First-principles data

[r²SCAN+SOC] Ti3Mo2Pt (P4/mmm): N(E) within ~0.2 eV of EF = 0.937 states/eV per atom
[HSE] ScRu2P2 (I4/mmm): N(E) within ~0.2 eV of EF = 0.286 states/eV per atom
[SG4] Cu5Ge (100) surface (C2/m), 11.4-Å-thick slab: N(E) within ~0.2 eV of EF = 0.314 states/eV per atom
[GGA-PBEsol] BaFeN3 (C2/m), (010) surface, 8.9 Å film: N(E) within ~0.2 eV of EF = 0.275 states/eV per atom, electron spin polarization in an energy window around EF = -42.79 %, largest local magnetic moment (spin contribution) = 0.427 μB
[r²SCAN] Hf3N2 (R-3c): N(E) within ~0.2 eV of EF = 0.353 states/eV per atom
[r²SCAN+rVV10] Sr2Au3Ga6 (10-10) surface (P-62m), 13.6-Å-thick slab: N(E) within ~0.2 eV of EF = 0.357 states/eV per atom
[r²SCAN] Sc3Rh2Al (110) surface (P4/mmm), 9.1-Å-thick slab (remark: doubtful): N(E) within ~0.2 eV of EF = 0.658 states/eV per atom
[r²SCAN+SOC] YPt2Cu2 (I4/mmm): N(E) within ~0.2 eV of EF = 0.327 states/eV per atom
[DFT-LDA] ZrMnGe2 (P4/nmm): N(E) within ~0.2 eV of EF = 0.448 states/eV per atom, electron spin polarization in an energy window around EF = -0.27 %, largest local magnetic moment (spin contribution) = 2.547 μB
[r²SCAN+SOC] perovskite RbCuF3 (100) surface (I4/mcm), 11.8-Å-thick slab: N(E) within ~0.2 eV of EF = 0.252 states/eV per atom
[r²SCAN] Pt2PdSn6 (10-10) surface (P-3m1), 15.7-Å-thick slab: N(E) within ~0.2 eV of EF = 0.416 states/eV per atom
[mTASK] Mg2PtSn (P63/mmc): N(E) within ~0.2 eV of EF = 0.153 states/eV per atom